## a C vacancy near the interface of SiO2 on 4H-SiC(1-100), 2.1 Å into the 4H-SiC from interface 2, at a site bonded to 4 Si
HSE06 results
remark: one site in one model; the defect moves or rebonds away from this site; this method missed its lab check
transition level above valence band of 4H-SiC (+2/+1): 1.66 eV
transition level below conduction band of 4H-SiC (+2/+1): 1.47 eV
transition level above valence band of amorphous SiO2 (+2/+1): 4.16 eV
transition level below conduction band of amorphous SiO2 (+2/+1): 3.32 eV
transition level above valence band of 4H-SiC (+1/0): 2.21 eV
transition level below conduction band of 4H-SiC (+1/0): 0.92 eV

## a-InZnO (In:Zn = 2:1), O atom (bonded to 2 In and 2 Zn at 1.89 to 2.18 Å), pristine, quenched model 5
LAK on r2SCAN geometries results
remark: such values missed their lab check; a learned potential made the glass; the sign means little, as η is near 1
quadrupole coupling C_Q of ¹⁷O: 1.79 MHz

## reaction Hf(cyclo[CCHCHCHCH])Cp(NH)Cl* → HfCp(NH)Cl* + cyclo[CCHCHCHCH]* on Hf/N-terminated HfN(100)
rev-vdW-DF2 results
remark: this method puts whole depositions too far uphill
reaction energy (each species adsorbed separately): 0.30 eV

## amorphous TiO2, reaction Ti-O + H2S → Ti-SH + H-O of one molecule with one Ti-O bond, at one 1.94 Å bond picked as typical, with the attacked Ti bonded to 6 O, and the leaving O to 3 Ti at angles of 113° and 134° to the bond, in the product
r2SCAN+rVV10 results
remark: a learned potential made the glass; other bonds change too; the molecule splits at another bond first
Bader charge of the attacked Ti: 2.24 e
Bader charge of the leaving O: -1.23 e
Bader charge of the molecule's S: -0.44 e
Bader charge of the transferred H: 0.67 e

## NH3* dissociation to NH2* and H* on the Ru(10-15) surface with 1.8 preadsorbed EtCp ligands per nm², surface cell area 1.69 nm²
rev-vdW-DF2 results
remark: this method missed its lab check on clean surfaces' barriers; the clean surface's cell may differ in width
energy of the transition state less that on the clean surface, both relative to the gas: 0.37 eV

## a-InZnO (In:Zn = 1:2), O atom (bonded to 1 In and 3 Zn; 2.58 Å from the defect) at interstitial H (charge -1; as H on metal; nearest metals Zn at 1.7 Å, Zn at 2.0 Å, In at 2.0 Å, In at 2.8 Å and Zn at 3.3 Å)
LAK on r2SCAN geometries results
remark: such values missed their lab check; a learned potential made the glass; it may ionize in a larger cell; usually not the lowest form at this charge; the sign means little, as η is near 1
quadrupole coupling C_Q of ¹⁷O: -2.71 MHz

## H interstitial near the amorphous SiO2/monolayer MoS2 interface, on the a-SiO2 side, 5.1 Å from interface 2, bonds: 1 O at charge +1, 1 Si at charge -1
HISS results
remark: one site in one model; a metastable level in HSE06; its depth differs with its charge; the same calculation in HSE06 missed its lab check
transition level above valence band of monolayer MoS2 (0/-1): 1.60 eV

## polar Pca2₁ phase of HfO2 with 6.25 cat.% La and H on 3.12% of anion sites, unstressed, one Hf30La2O62H2 SQS, uniform polarization inversion, SA-type oxygen displacement across the cation planes, Pbcm structure on the path
LDA results
remark: the same calculation in r2SCAN+rVV10 missed its lab check; real films switch at far lower fields
intrinsic coercive field from the path's steepest slope (forward): 18.5 MV/cm
intrinsic coercive field from the path's steepest slope (backward): 18.5 MV/cm

## a-HfO2/a-InGaZnO4 stack, O atom (bonded to 1 Ga at 1.84 Å and 2 In at 2.11 to 2.26 Å; 1.5 Å from the defect's centre; 5.0 Å into the amorphous InGaZnO4 from the interface) at interstitial H (charge +1; 4.0 Å into the amorphous InGaZnO4 from the interface) in a stack
PBEsol ΔSCF on HSE06 geometries results
remark: atoms' shifts narrowly missed their lab check; one small model of the interface
core-level O 1s binding-energy shift (relative to the mean line inside the amorphous InGaZnO4 without the defect): 0.20 eV
initial-state part of the O 1s shift (relative to the mean line inside the amorphous InGaZnO4 without the defect): 0.14 eV
final-state (screening) part of the O 1s shift (relative to the mean line inside the amorphous InGaZnO4 without the defect): 0.06 eV

## HZO (HfZrO4) (Pc, monoclinic), tantalum–gallium defect pair (Ta_Hf–Ga_Hf), polar orthorhombic phase, Hf and Zr in alternate (001) planes, charge -1, spin 1/2, about C1 symmetry, nucleus: Zr with 7 O at 2.08 to 2.29 Å, 3.39 Å from the atom with the most spin
PBEsol on HSE06 geometries results
remark: hardly checked against measurements for such a metal; the isotropic part lacks core polarization
axial ⁹¹Zr hyperfine coupling b (A∥ = a + 2b): 1.14 MHz

## oxygen vacancy (V_O) close to the interface between amorphous La2O3 and amorphous SiO2, 1.2 Å into the amorphous SiO2 from interface 1, total charge 0, reaction: Si-Si + H2 → Si-H + H-Si
r2SCAN results
remark: one path at one site in one model; may include a change elsewhere in the stack; not checked against measurements
energy of the initial state relative to the neutral site alone and H2 in the gas: -0.02 eV
energy of the transition state relative to the neutral site alone and H2 in the gas: 2.15 eV
energy of the final state relative to the neutral site alone and H2 in the gas: -0.41 eV

## gaseous Zn(OH)(iPr-amd), name: (N,N'-diisopropylacetamidinato)(hydroxo)zinc
binary-encounter-Bethe (BEB) theory on G0W0 levels//ωB97X-D3(BJ) results
remark: not checked against measurements
total electron-impact ionization cross section at 50 eV: 28.6 Å²
total electron-impact ionization cross section at 70 eV: 30.8 Å²
total electron-impact ionization cross section at 100 eV: 30.6 Å²
total electron-impact ionization cross section at 200 eV: 25.3 Å²
total electron-impact ionization cross section at 500 eV: 15.5 Å²
total electron-impact ionization cross section at 1000 eV: 9.61 Å²

## an extra Rh atom in hydrogenated amorphous silicon carbonitride (SiCN:H) with 21% H, charge +2, Fermi level at mid-gap, mean over cells' lowest sites
r2SCAN+rVV10 on r2SCAN geometries results
remark: not checked against measurements; the glass is a bond-switching model; the guest binds to a flaw of the glass in some cells; the glass settled further in some cells; charge or spin leaves the guest in some cells
solution energy (against bulk Rh): 2.44 eV
solution energy (against a free Rh atom): -3.35 eV

## Al4Sb3As (P-43m, cubic), fluorine at the antimony position (F_Sb), ordered alloy
HSE06 results
remark: spin-orbit coupling matters here, and is left out; a charge may not be stable
transition level above valence band (0/-2): 1.33 eV
transition level below conduction band (0/-2): 0.09 eV

## gaseous Zn(OiPr)2, name: diisopropoxozinc
G0W0@ωB97X-D3(BJ)//ωB97X-D3(BJ) results
remark: not checked against measurements
binding energy of occupied level 8 (counted from the highest, with levels of like energy grouped): 14.0 eV
binding energy of occupied level 9 (counted from the highest, with levels of like energy grouped): 14.8 eV
binding energy of occupied level 10 (counted from the highest, with levels of like energy grouped): 14.8 eV
binding energy of occupied level 11 (counted from the highest, with levels of like energy grouped): 15.0 eV
binding energy of occupied level 12 (counted from the highest, with levels of like energy grouped): 15.3 eV
binding energy of occupied level 13 (counted from the highest, with levels of like energy grouped): 16.0 eV

## aqueous-phase scission of the germanium–silicon bond in Ge(SiH3)(OH)2-SiH3 (a molecular model for SiGe) by the OH⁻ ion, 4 additional explicit water molecules, 1 M etchant, associative mechanism
r2SCAN-D4/SMD//B3LYP-D4 results
remark: this method missed its lab check
Gibbs energy of the product complex relative to the separated reactants (25 °C): -21.3 kJ/mol